Si(110) with an overlayer of SiO2, Si atom (bonded to 3 Si at 2.35 to 2.42 Å; 2.1 Å from the defect's centre; 4.9 Å into the Si from the interface) at a Si vacancy (charge -2; 4.8 Å into the Si from the interface) in a stack / PBEsol ΔSCF on HSE06 geometries (remark: atoms' shifts narrowly missed their lab check; one small model of the interface; the frozen core made Si's shifts 12% too large in test molecules) / core-level Si 2p binding-energy shift (relative to the mean line inside the Si without the defect): -0.86 eV / initial-state part of the Si 2p shift (relative to the mean line inside the Si without the defect): -0.71 eV / final-state (screening) part of the Si 2p shift (relative to the mean line inside the Si without the defect): -0.15 eV